First-principles data

rev-vdW-DF2 predicts that a single germanium atom substituted into the rhodium lattice 5.2 Å beneath the (110) face has a height of Ge above the clean surface's top atoms of -5.25 Å, a displacement of Ge from the lattice site of 0.02 Å, a distance from Ge to the nearest Rh of 2.66 Å, a Bader charge of Ge of 0.51 e and a largest displacement of a host atom of 0.02 Å.
rev-vdW-DF2 gives the Co/Si-terminated CoSi₂(110) slab with Ge substituted for one of its top-layer Si atoms a height of Ge above the clean surface's top atoms of 0.22 Å, a displacement of Ge from the lattice site of 0.29 Å, a distance from Ge to the nearest Co of 2.42 Å, a distance from Ge to the nearest Si of 2.57 Å, a Bader charge of Ge of 0.11 e and a largest displacement of a host atom of 0.03 Å.